Computed values

LiGaGe [F-43m] was studied in DFT (PBEsol), where its density of states within about 0.2 eV of the Fermi level equals 0.031 states/eV per atom, its shear modulus (Hill average) equals 44.86 GPa, its Young's modulus (Hill average) equals 105.9 GPa, its elastic constant C11 equals 107.1 GPa, its elastic constant C12 equals 29.20 GPa and its elastic constant C44 equals 49.29 GPa.
Within DFT (PBEsol), Al3PN2 [P3m1] is found to have a density of states within about 0.2 eV of the Fermi level of 0.125 states/eV per atom, a shear modulus (Hill average) of 54.84 GPa, a Young's modulus (Hill average) of 144.0 GPa, an elastic constant C11 of 194.4 GPa, an elastic constant C12 of 64.52 GPa and an elastic constant C13 of 92.86 GPa.